| compound | space group | theory | remark | result |
|---|---|---|---|---|
| Pt3CuAl4 | Pmmm, #47 | PET-OMat-S (machine-learned potential) | - | heat of formation -0.78 eV per atom |
| XeF2 | I4/mmm, #139 | HSE06+D3 | without LO-TO splitting | highest phonon wavenumber at q = 0 (without LO–TO splitting) 521 cm^-1 |
| Fe2Co3Pt | P-3m1, #164 | PET-OMat-S (machine-learned potential) | - | lowest Γ-point phonon frequency excluding acoustic modes (imaginary reported as negative) 122.7 cm^-1 |
| CaMn2NbO6 | P1 | r2SCAN | doubtful | electron band mass 3.79 m₀ |